DFT results

- bixbyite Y₂O₃, complex of a zirconium-for-yttrium substitution and an oxygen interstitial (Zr_Y–Oᵢ), Y site (6 × O, 2.25–2.33 Å), q = +1: r2SCAN meta-GGA (remark: such values missed their lab check, which had only other elements) initial-state Y 3d core-level binding energy shift relative to the pristine crystal for an atom 2.9 Å from the defect center 0.61 eV, initial-state Y 3d core-level binding energy shift relative to the pristine crystal for an atom 3.3 Å from the defect center 0.23 eV, initial-state Y 3d core-level binding energy shift relative to the pristine crystal for an atom 3.7 Å from the defect center 0.23 eV, initial-state Y 3d core-level binding energy shift relative to the pristine crystal for an atom 4.5 Å from the defect center 0.24 eV